Computed values

Sc2InAlN4 [P2/m] | DFT (PBE) | atomic volume: 11.2 Å³ per atom
high-temperature Ru2Ge3, (001) biaxial strain, ε = -0.75% | DFT (r2SCAN) | me*: 2.00 mₑ
SnGa8GeO16 [P-1, No. 2], (010) biaxial strain, ε = -1% | DFT (PBEsol) | atomic volume: 11.2 Å³ per atom
NbInC2 [P63mc, No. 186], (0001) biaxial strain, ε = -3% | DFT (PBEsol) | calculated lowest direct bandgap: 1.325 eV
Pd5PtSi3 [Amm2, No. 38] | DFT (PBEsol) | average DOS within approximately ±0.2 eV of the Fermi level: 0.208 states/eV per atom
Ti4C3N [R-3m], -0.75% biaxial strain in the (0001) plane | MACE-MPA-0 (machine-learned potential) | atomic volume: 9.9 Å³ per atom
SnTiSe4 [P3m1, No. 156], P3m1 ordered phase, 0% dissimilar pairs | rVV10 | atomic volume: 25.2 Å³ per atom
Al3P2N [Cmc21, No. 36] | PET-OMAD-S (machine-learned potential) (remark: without LO-TO splitting) | highest phonon wavenumber at q = 0 (without LO–TO splitting): 625 1/cm
Ga2NP [P3m1, No. 156], at 2.5 GPa | SevenNet-l3i5 (machine-learned potential) | atomic volume: 15.8 Å³ per atom
W3Ag2O9 [P-3m1, No. 164] | PET-OMAD-S (machine-learned potential) | Voigt–Reuss–Hill shear modulus: 94.93 GPa | aggregate Young's modulus Y (VRH): 251.0 GPa | C11: 355.2 GPa | C12: 150.6 GPa | C13: 198.4 GPa | C33: 308.1 GPa
SnGeSi2O8 [Imm2, No. 44], (100) biaxial strain, ε = -1.2% | DFT (PBEsol) | first-shell Ge bond distance (max.): 1.913 Å | out-of-plane strain ε⊥ for the (100) orientation: 0.501 %
TiZrSr2O6 [Amm2, No. 38] | rigid-ion Morse (force field) (remark: doubtful; without LO-TO splitting) | highest phonon wavenumber at q = 0 (without LO–TO splitting): 963 1/cm